Crystal & Symmetry & System & experiment & Functional & Result \\
\hline
Ag$_2$NiSn & Pmm2 & (001)-plane biaxial strain: +3% & - & SevenNet-l3i5 (machine-learned potential) & volume 17.5 Å³ per atom \\
TiS$_2$ & P$\bar{3}$m1 & (0001)-plane biaxial strain: +1.5% & unstrained TiS2 (CdI2 type, P-3m1): band gap 0.3 eV (single crystal) & PBE+D3(BJ) & theoretical band gap 0.00 eV \\
Hf$_2$Ta$_3$WC$_6$ & Cm & (001) plane strained biaxially by +2%, remaining dimensions unchanged & - & DFT (PBE) & mean distance to the nearest neighbour 2.255 Å; shortest distance from Hf to its first shell of neighbours 2.277 Å; longest distance from Hf to its first shell of neighbours 2.371 Å \\
SiC & P3m1 & - & SiC (4H, P63mc): band gap 3.23 eV (approximate) & GW (G₀W₀@PBE) & theoretical band gap 1.27 eV \\
TiW$_2$Ge$_3$Si$_3$ & Cm & - & - & PET-OMAD-S (machine-learned potential) & lowest optical phonon at the zone centre (negative if imaginary) 116.9 cm⁻¹ \\
SnSiC$_2$ & P$\bar{6}$m2 & - & - & rev-vdW-DF2 & lowest optical phonon at the zone centre (negative if imaginary) -187.1 cm⁻¹ \\
diamond-cubic Ge & Fd-3m & - & shear modulus 56.4 GPa (treated as isotropic solid), Young's modulus 141 GPa (single crystal), C11 131.5 GPa (298 K), C12 48.3 GPa (single crystal, 298 K, adiabatic), C44 66.66 GPa (single crystal, 298 K) & LAK & shear modulus (Hill average) 52.88 GPa; Young's modulus (Hill average) 124.0 GPa; elastic constant C11 116.3 GPa; elastic constant C12 36.39 GPa; elastic constant C44 63.78 GPa \\
W$_3$Ni & Pm$\bar{3}$m & - & - & SCAN & theoretical band gap 0.00 eV \\